BaIrRhP2 in I-4m2, (100) surface, 7.8 Å film | BLYP (remark: doubtful: the cells may differ in a second way, such as a distortion that only some of them made, so their differences needn't come from the stated change) | work function: 3.51 eV
Sn4BiTe5(110) in I4/m, 7.0 Å film | r2SCAN (remark: doubtful) | work function: 3.81 eV
La3Y2(0001) in R-3m, 14.6 Å film | r2SCAN | work function: 3.12 eV
CuAl2-type Ta2Ni(100) in I4/mcm, 12.3 Å film | HSE06 | work function: 3.60 eV